compound; space group; system; functional; remark; result
Mo(110) with Pb on 1/4 of the lattice sites of the first layer; -; -; DFT (PBEsol); the added element's arrangement is assumed; work function Φ 4.3 eV
MgNiGe; Pnma, no. 62; -; RPBE; not checked against measurements; "G/A (ballistic) across (111) 0.569 ×10¹⁵ S/m²; ballistic conductance per area, mean over all planes 0.519 ×10¹⁵ S/m²"
NO(ads) on TiN(100), mixed N–Ti termination; -; slab cell with a surface area of 1.07 nm²; rev-vdW-DF2; -; "work function Φ at 0.9 nm⁻² 3.95 eV; adsorbate Bader charge, averaged over the adlayer, at 0.9 adsorbates/nm² -1.01 e; work function Φ at 3.7 nm⁻² 5.04 eV; adsorbate Bader charge, averaged over the adlayer, at 3.7 adsorbates/nm² -0.48 e; work function Φ at 7.5 nm⁻² 5.49 eV; adsorbate Bader charge, averaged over the adlayer, at 7.5 adsorbates/nm² -0.40 e"
antipolar orthorhombic (Pbca) ZrO2 with Si on 12.5% of the cation sites, with the dopants filling adjacent cation planes in turn, normal to the polar phase's a axis; -; Zr28Si4O64 supercell, zero stress; HSE06 on r²SCAN+rVV10 geometries; not checked against measurements; theoretical band-gap energy (counting any defect levels) 4.9 eV